Calculated properties

## NiAs-type BaO [P63/mmc], Ca substituting for Ba, 1 in 18
HISS results
calculated widest DOS gap near the Fermi level E_F: 4.480 eV
calculated gap between the highest occupied and lowest unoccupied levels: 4.480 eV
lab value: undoped BaO (phase not stated): band gap 3.98 eV (2 K, direct, at X)

## Ta2MoN3(10-10) [#189], 13.4 Å thick
HSEsol results
electronic density of states near the Fermi level (within about 0.2 eV): 0.344 states/eV per atom

## Ni3Pt5Pd6Al2 [#5]
DFT (r2SCAN) results
spin polarization near the Fermi level: -39.23 %
maximum site-projected spin moment: 0.912 μ_B
energy of mixing ΔE_mix (reference states: Pt4Pd3Al and Ni4Pd3Al, both in space group I4/mmm): -24.90 meV per atom

## lithium selenate (Li2SeO4) [#91]
DFT (LDA) results
remark: doubtful: it includes the strain energy of another functional's geometry
formation energy: -1.58 eV/atom
lab value: Li2SeO4 (R-3): formation enthalpy -1127.7 kJ/mol, or -1.6697 eV/atom (single crystal, 298.15 K, solution calorimetry)

## Sr2HgP2 [#36], Na(Sr) center (5-fold site), doped with 12.5% sodium
BEEF-vdW results
calculated widest DOS gap near the Fermi level E_F: 0.564 eV
calculated gap between the highest occupied and lowest unoccupied levels: 0.000 eV

## Hf2TiS2Se4 [#164], Nb(Hf) center, 1 out of 8
r²SCAN+D3(BJ) results
substitution energy E_sub: 1.91 eV

## Mg2PbF6 [#162], neutral v(F) center, 27 atoms per supercell, pure elements as reference
WC results
remark: doubtful: it includes the strain energy of another functional's geometry
defect formation energy: 5.88 eV

## BeHg3S4 [#1], In(Hg) center (site 3 of 3), 1 out of 12
DFT (LDA) results
calculated gap between the highest occupied and lowest unoccupied levels: 0.000 eV

## WIr(110) [#123], 11.7 Å thick
DFT (LDA) results
work function: 5.04 eV

## KGdS2 [R-3m]
DFT (r2SCAN) results
maximum site-projected spin moment: 6.766 μ_B

## Ba8RhAu4 [#166], neutral v(Au) center (site 1 of 2), 26 atoms per supercell, pure elements as reference
DFT (r2SCAN) results
defect formation energy: 0.99 eV

## FrRb2TaTe4 [#121], neutral v(Rb) center, 32 atoms/cell
DFT (r2SCAN) results
mean radial shift ⟨Δr⟩ of the defect's first neighbours (negative if inward): -0.072 Å
largest host-atom relaxation distance: 0.896 Å

## BaHfP2 [#12]
hybrid DFT (HSE06) results
calculated band gap: 0.00 eV

## Ba5TaN4F2 [#38], neutral N(i) center, 36 atoms/cell
DFT (r2SCAN) results
largest host-atom relaxation distance: 3.242 Å

## C4A3 (Ca4Al6O13) [#217], In(Ca) center, 1 out of 8
DD-RSH-CAM results
remark: doubtful
calculated widest DOS gap near the Fermi level E_F: 3.065 eV

## delafossite silver indium oxide [#166], Se(In) center, 1 out of 7
DFT (r2SCAN) results
calculated widest DOS gap near the Fermi level E_F: 1.170 eV
calculated gap between the highest occupied and lowest unoccupied levels: 0.000 eV
lab value: undoped AgInO2 (α, delafossite, R-3m): band gap 1.9 eV

## NbWMo2 [#123], neutral Mo(Nb) center, 32 atoms/cell
r²SCAN+SOC results
electronic density of states near the Fermi level (within about 0.4 eV): 0.460 states/eV per atom

## HfSHBr, Ta(Hf) center in a sheet, 1 out of 9
DFT (r2SCAN) results
calculated widest DOS gap near the Fermi level E_F: 1.949 eV
calculated gap between the highest occupied and lowest unoccupied levels: 0.000 eV

## matlockite-type PbFI
hybrid DFT (HSE06) results
calculated band gap: 2.61 eV

## RaBe2P2 [I4/mmm], (100) surface, 5.6 Å film
r²SCAN+D3(BJ)-ATM results
electron affinity χ: 3.61 eV

## BaPbOsO6 [#149], neutral Ba(i) center, 27 atoms/cell
LAK results
net spin magnetic moment per cell: 2 μ_B
maximum site-projected spin moment: 0.631 μ_B

## NiAg11Sn4 [#25], In(Sn) center (site 1 of 4), 1 out of 8
hybrid DFT (HSE06) results
electronic density of states near the Fermi level (within about 0.4 eV): 0.269 states/eV per atom

## Ge5Te6 [#12], Sb(Ge) center (site 2 of 3), 1 out of 15
hybrid DFT (HSE06) results
electronic density of states near the Fermi level (within about 0.4 eV): 0.389 states/eV per atom

## Fe5Al [P4/mmm], In substituting for Al, 1 in 4
DFT (r2SCAN) results
remark: doubtful: it relaxed to a cell whose proportions differ from the given one's by over 8%
electronic density of states near the Fermi level (within about 0.4 eV): 0.616 states/eV per atom
spin polarization near the Fermi level: -49.81 %
net spin magnetic moment per cell: 51.64 μ_B
maximum site-projected spin moment: 2.888 μ_B

## Ca4IrO6 [#167], Y(Ca) center (8-fold site), 1 out of 16
DFT (r2SCAN) results
calculated widest DOS gap near the Fermi level E_F: 2.607 eV
calculated gap between the highest occupied and lowest unoccupied levels: 0.043 eV

## Ti6NbBi [#38], neutral v(Ti) center (site 3 of 4), 32 atoms per supercell, pure elements as reference
DFT (LDA) results
remark: doubtful: it includes the strain energy of another functional's geometry
defect formation energy: 2.17 eV

## La2SeS3 [#7]
MS1 results
effective mass of electrons: 0.43 m₀

## Cs2Li3Br5 [#12], Te(Br) center (4-fold site), 1 out of 15
DFT (r2SCAN) results
substitution energy E_sub: 3.06 eV

## TiCuAl6 [#65], neutral C(i) center, 32 atoms per supercell, pure elements as reference
DFT (r2SCAN) results
defect formation energy: 1.79 eV

## Ru4Rh3 [#176]
DFT (PBEsol) results
V/N: 13.4 Å³/atom

## PtTe [R-3m], Zn substituting for Pt, 1 in 14
DFT (r2SCAN) results
electronic density of states near the Fermi level (within about 0.4 eV): 0.436 states/eV per atom

## Au7In6Sb2(0001) [#164], 18.7 Å thick
hybrid DFT (HSE06) results
remark: doubtful
electronic density of states near the Fermi level (within about 0.2 eV): 0.348 states/eV per atom